Computed values

crystal; symmetry; theory; formation energy from the elements [eV per atom]; observed
trigonal La4Mg3W3O18; P-3, #147; HSE06; -2.87; -
rhombohedral YPb2Sb2; R-3m, #166; r2SCAN; -0.41; -
rhombohedral KY2Th6Al14Te2; R-3m, #166; r2SCAN; -0.66; -
orthorhombic Sn4Os3O14; Pnnm, #58; r2SCAN; -1.49; -
tetragonal Ag2AlBO4; I-4, #82; HSEsol; -1.81; -
trigonal Sc7WN9; P312, #149; r2SCAN; -1.81; -
KCa7YCu7F32; P2; r2SCAN+U; -3.17; -
KHfNbN3; P4/nmm; r2SCAN; -1.24; -
monoclinic W3Re2O16; C2, #5; r2SCAN+U+rVV10; -1.94; -
triclinic Ca(HSO4)2; P-1, #2; r2SCAN+rVV10; -1.77; -
orthorhombic Pd3Hg7; Immm, #71; r2SCAN; -0.15; -
Cu2O; C2/m; r2SCAN+U+rVV10; -0.53; Cu2O (cubic, Pn-3m): formation enthalpy -168.6 kJ/mol, or -0.5825 eV/atom
orthorhombic Mg4InPTe4; Imm2, #44; HSE06; -0.86; -
Bi7RuO8(NO3)8; P2; r2SCAN+rVV10; -0.75; -
trigonal Ni23RuO24; P-3m1, #164; r2SCAN+U; -1.18; -
monoclinic MgNi26Pd2In8Ga3N8; Pm, #6; r2SCAN; -0.16; -